DFT results

Q: What does r²SCAN+rVV10 give for antimonyl iodide in #62?
A: The net magnetization is 0.0 μB per atom.

Q: What does r2SCAN give for KLi2P in Pmmn?
A: The net magnetization is 0.0 μB per atom.

Q: What does PBE give for SrInAl in #62?
A: The net magnetization is 0.0 μB per atom.

Q: What does r2SCAN give for KCa(CO3)F in P-6m2?
A: The net magnetization is 0.0 μB per atom.

Q: What does r2SCAN give for bismuth phosphate in #11?
A: The net magnetization is 0.0 μB per atom.

Task: estimate the PBE result for Ba<sub>4</sub>CdGe<sub>6</sub> in #187.
Answer: net magnetization 0.0 μB per atom

Q: What does r²SCAN+rVV10 give for ZrMo<sub>3</sub> in #223?
A: The net magnetization is 0.0 μB per atom.

Q: What does r2SCAN give for BaCu5ZnP2 in P4/mmm?
A: The net magnetization is 0.0 μB per atom.

Q: What does r2SCAN give for sodium hexathiohypodiphosphate in #12?
A: The net magnetization is 0.0 μB per atom.

Task: estimate the r2SCAN result for Sc<sub>3</sub>Mg<sub>5</sub> in #229.
Answer: net magnetization 0.0 μB per atom

Task: estimate the PBEsol result for ScZrZn<sub>2</sub> in #225.
Answer: net magnetization 0.0 μB per atom

Task: estimate the r2SCAN result for Zr<sub>5</sub>CdP<sub>4</sub> in #164.
Answer: net magnetization 0.0 μB per atom

Task: estimate the r2SCAN result for CaHf<sub>4</sub>N<sub>5</sub> in #166.
Answer: net magnetization 0.0 μB per atom

Task: estimate the r2SCAN result for Mg<sub>4</sub>Pt<sub>5</sub>ZnGe<sub>5</sub> in #82.
Answer: net magnetization 0.0 μB per atom

Q: What does r²SCAN+D4 give for Nb<sub>2</sub>Te<sub>4</sub>O<sub>13</sub> in #14?
A: The net magnetization is 0.0 μB per atom.

Task: estimate the r2SCAN result for BaPbCl<sub>4</sub> in #141.
Answer: net magnetization 0.0 μB per atom